Crystal	Symmetry	Case	Method	Remark	Result	experimental value
Ca3Ag2	P-3m1	-	GGA-PBEsol	without LO-TO splitting	maximum zone-center phonon frequency (no LO-TO splitting) 181 cm^-1	-
Hf2Se6Ti	No. 164	-	HSE06+D3(BJ)	-	theoretical bandgap 0.37 eV	-
Sb2Te5	Fdd2	-	evGW0@r2SCAN	-	theoretical bandgap 0.88 eV	-
NbNi2Ru4Ta	No. 139	-	mBEEF	-	formation energy per atom -0.28 eV/atom	-
rock-salt CaO	Fm-3m	at 8 GPa	AFQMC	-	K0 148 GPa	CaO (Fm-3m) at ambient pressure: bulk modulus = 105.9 GPa (polycrystal, 298 K, adiabatic)
hcp Ir	P63/mmc	+3.6% biaxial strain in the (11-20) plane	optB88-vdW	-	lowest zone-center optical phonon frequency (negative if imaginary) 91.37 cm^-1	-
Ge4Hf3Sb4Zr	No. 107	-	PET-OMAD-S (machine-learned potential)	-	speed of sound (shear waves, polycrystal) 2.732 km/s; θD from the mean sound velocity 329.8 K	-
HNaPd2	No. 227	-	MACE-MPA-0 (machine-learned potential)	-	volume 16.4 Å3/atom	-